DFT results

* AgTbBaTe3 (space group Cmcm, no. 63): r²SCAN+rVV10 field gradient Vzz (Ag) 1.47 ×10²¹ V/m², field gradient's asymmetry (Ag) 0.77, field gradient Vzz (Ba) -2.30 ×10²¹ V/m², field gradient's asymmetry (Ba) 0.02, quadrupole coupling size (Ba) 13.1 MHz, highest NQR line (Ba) 6.57 MHz
* MnV4Si3 (space group I4/mcm, no. 140): r2SCAN field gradient Vzz (V) -2.84 ×10²¹ V/m², field gradient's asymmetry (V) 0.14, quadrupole coupling size (V) 3.58 MHz, highest NQR line (V) 0.765 MHz, field gradient Vzz (Mn) -4.49 ×10²¹ V/m², field gradient's asymmetry (Mn) 0.73
* NpCu2Br6 (space group P21/c, no. 14): r²SCAN+U+rVV10 field gradient Vzz (Cu) 7.74 ×10²¹ V/m², field gradient's asymmetry (Cu) 0.16, quadrupole coupling size (Cu) 41.1 MHz, highest NQR line (Cu) 20.7 MHz
* Mo3B2 (space group Immm, no. 71): r2SCAN field gradient Vzz (B) 0.38 ×10²¹ V/m², field gradient's asymmetry (B) 0.05, quadrupole coupling size (B) 0.372 MHz, highest NQR line (B) 0.186 MHz